First-principles data

Task: estimate the HSE06 result for a sheet of 1T-CrTe2 (space group P-3m1) (1 layer) (remark: doubtful: this k-mesh is coarse for a metal).
Answer: WF 5.83 eV

Task: estimate the PBEsol result for the (110) facet of W-Mo compound W5Mo (space group C2/m, monoclinic) (12.0 Å thick layer).
Answer: WF 4.19 eV